Simulation summary

W3TiC4 (space group P-6m2, no. 187) was studied in mBEEF, where its net magnetic moment μ equals 0.08 μ_B/atom.
Within DFT-HSE06, GdSiO (space group C2/m, no. 12) (-1% uniaxial strain parallel to [11-20]) is found to have a net magnetic moment μ of 0.00 μ_B/atom.
Within DFT-HSE06, Heusler MnPd2In is found to have a net magnetic moment μ of 1.17 μ_B/atom.
Within HSE03, Ce2O2Se (space group P-3m1) is found to have a net magnetic moment μ of 0.40 μ_B/atom.
Re2CoZn (space group P4mm, no. 99) was studied in HSEsol, where its net magnetic moment μ equals 0.49 μ_B/atom.
NbRhCo4 (space group F-43m, no. 216) was studied in LDA (VWN), where its net magnetic moment μ equals 0.84 μ_B/atom.
Co2AlSi (space group Fm-3m) was studied in DFT-HSE06, where its net magnetic moment μ equals 0.35 μ_B/atom.
Within BEEF-vdW, CdI2-type VTe2 is found to have a net magnetic moment μ of 0.39 μ_B/atom.
MgCeSn (space group I4/mmm, no. 139) was studied in WC, where its net magnetic moment μ equals 0.28 μ_B/atom.
TiWS2Te2 (space group P-6m2, no. 187) was studied in optPBE-vdW (remark: doubtful: the cells may be in different spin or electronic states, so their differences needn't come from the stated change), where its net magnetic moment μ equals 0.03 μ_B/atom.
Ba2MnTeO6 (space group Fm-3m, no. 225) was studied in HSE12s (remark: not the ground state), where its net magnetic moment μ equals 0.50 μ_B/atom.
Co6ZnGaPb4 (space group P6/mmm, no. 191) was studied in DFT-PBEsol (remark: doubtful), where its net magnetic moment μ equals 0.31 μ_B/atom.
Within PBEsol+SOC, Mn2OsSi (space group Pmmm, no. 47) (biaxially strained by -1.2% in the (100) plane) (remark: doubtful) is found to have a net magnetic moment μ of 0.51 μ_B/atom.
Within LDA (VWN), tetragonal MoO2 is found to have a net magnetic moment μ of 0.45 μ_B/atom.
CaMo2O4 (space group I41/amd, no. 141) (+1.2% uniaxial strain parallel to [100]) was studied in AM05, where its net magnetic moment μ equals 0.00 μ_B/atom.
CeSeH (space group P63/mmc, no. 194) was studied in DFT-r2SCAN, where its net magnetic moment μ equals 0.33 μ_B/atom.